Calculated properties

Formula, Symmetry, System, Method, Remark, Result
molybdenum, Im-3m, manganese on a lattice site (Mn(Mo)), r²SCAN + defect scattering theory, it's magnetic in only some functionals, residual resistivity in the dilute limit 3.76 μΩ cm per at.%
neutral C atom interacting with a neutral Pt atom in vacuum, -, most stable electronic state found within the spin-unrestricted approach, scalar-relativistic r²SCAN, -, expectation value of S² (0.2 Å apart) 2.01; expectation value of S² (0.25 Å apart) 2.01; expectation value of S² (0.3 Å apart) 2.02; expectation value of S² (0.35 Å apart) 2.02; expectation value of S² (0.4 Å apart) 2.03; expectation value of S² (0.45 Å apart) 2.03
gas-phase reaction Pt(CO)3(NMe3) → Pt(CO)3 + NMe3, -, -, ωB97M(2)//PBE0-D3(BJ), not checked against measurements, bond dissociation enthalpy at 298 K 37.9 kJ/mol
an isolated pair of neutral Co and Ag atoms, -, "lowest electronic state found, classical scattering by the repulsive part of the potential, by centre-of-mass energy", scalar-relativistic ωB97M-V, not checked against measurements, momentum-transfer cross section (at 100 eV) 4.14 Å²; momentum-transfer cross section (at 300 eV) 2.56 Å²; momentum-transfer cross section (at 1000 eV) 1.40 Å²; momentum-transfer cross section (at 3000 eV) 0.766 Å²
perovskite SrTiO3 with 3 Ba for Sr in 4 formula units, -, "lowest arrangement found, (001) film at 0% biaxial strain, space group Pm, pseudocubic axes a ≤ b", DFT (LDA), the same calculation in PBEsol on the r2SCAN+rVV10 structure missed its lab check; for one orientation of the dopants, optical permittivity along a 6.32; optical permittivity along b 6.32; optical permittivity along c 6.37
one Pt atom on a free-standing 1H-MoS2 monolayer with a top-bottom S vacancy pair at the closest possible separation, -, -, RPBE on r²SCAN+rVV10 geometries, the same calculation in r2SCAN+rVV10 missed its lab check, "binding energy (at its deepest site, against the free atom, positive if bound) 4.32 eV; energy relative to the free atom (at the transition state for passing through) -1.25 eV; energy relative to an adatom on the pristine sheet (at its deepest site) -2.18 eV; energy relative to an adatom on the pristine sheet (at the transition state for passing through) 0.89 eV"
"Ga/Nb co-substituted Pca2₁ ZrO2 (Ga on 3.12% of cation sites, Nb on 3.12% of cation sites)", -, "σ = 0, single SQS configuration, Zr30GaNbO64", hybrid DFT (HSE06), -, mean static permittivity (at fixed strain) 25.9; static permittivity along the long axis a (at fixed strain) 21.1; static permittivity along b (at fixed strain) 28.1; static permittivity along the polar axis c (at fixed strain) 28.5
gaseous CuCp, -, -, ωB97M-V//PBE0-D3(BJ), -, ground-state spin multiplicity 1
reaction 3 Ir(CH2CHCH2)(CO)3(g) + SiH2Cl2(g) → Ir3Si(s) + 3/2 CH3CHCH2(g) + 3/2 CH2CCH2(g) + 9 CO(g) + 2 HCl(g), -, -, optB88-vdW//rev-vdW-DF2, "this method missed its lab check, putting depositions too far uphill", electronic reaction energy 6.89 eV; reaction free energy with each gas at 1 bar (200 °C) -0.52 eV; reaction free energy with each gas at 1 bar (300 °C) -1.92 eV; reaction free energy with each gas at 1 bar (400 °C) -3.30 eV
Ti(CH3)Cl(a) → TiCl(a) + CH3(a) at the Al-terminated Al3Ti(110) surface, -, -, r²SCAN+rVV10//rev-vdW-DF2, this method puts whole depositions too far uphill, reaction energy (each species adsorbed separately) 0.43 eV
InGaZnO4 (amorphous), -, "Ga atom (bonded to 4 O; 2.81 Å from the defect) at an O vacancy holding one H (charge -1; as H on metal; the missing O was bonded to 2 Ga and 1 Zn; nearest metals Ga at 1.6 Å, Zn at 1.6 Å, Ga at 1.9 Å, Zn at 3.6 Å and Ga at 3.8 Å)", HSE06 on r²SCAN geometries, "such values missed their lab check; a learned potential made the glass; metals trap two of the electrons, and in HSE06 such forms are almost never as stable as charge +1; includes a lasting rearrangement of the glass", quadrupole coupling C_Q of ⁷¹Ga -9.8 MHz
an isolated pair of neutral Br and Zr atoms, -, "lowest electronic state found, the interaction energy over the bare nuclei's repulsion", scalar-relativistic r²SCAN, not checked against measurements, screening function (0.7 Å apart) 0.0235; screening function (0.8 Å apart) 0.0167; screening function (0.9 Å apart) 0.0122
interstitial F in amorphous In-Ga-Zn oxide (In:Ga:Zn = 1:4:1), -, "at a site where it rests at charge -1 as a fluoride ion, with F bonded to Ga at 1.91 Å, Ga at 2.09 Å, Fermi level at the conduction band minimum, against ½F2", DFT (r2SCAN), a learned potential made the glass; not checked against measurements; one site in one model, formation energy (charge -1) -3.48 eV
β-gallia, -, "fluorine at an interstitial site (F(i)), most stable configuration on the diffusion path", DFT-PBEsol, not checked against measurements, "relaxation volume (charge -1, Fermi level at the valence band top) 10.2 Å³; relaxation volume (charge -1, Fermi level at the conduction band bottom) 2.9 Å³"
gas-phase dissociation SiMe3(NCO)⁺ → SiMe2(NCO) + CH3⁺, -, -, ωB97M-V//ωB97X-D3(BJ), not checked against measurements, dissociation energy at 0 K 4.13 eV
"OH/H-terminated GaN(10-10) (one OH per surface Ga, one H per surface N)", -, "etch step *NH + HCl(g) → Cl (on 1 Ga) + *NH-H (HCl splitting its H-Cl bond), supercell cross-section 0.99 nm²", r²SCAN+rVV10, -, "highest occupied level of the slab (before the step, relative to vacuum) -6.52 eV; lowest unoccupied level of the slab (before the step, relative to vacuum) -3.64 eV; highest occupied level of the slab (after the step, with any gaseous product gone, relative to vacuum) -6.86 eV; lowest unoccupied level of the slab (after the step, with any gaseous product gone, relative to vacuum) -3.98 eV"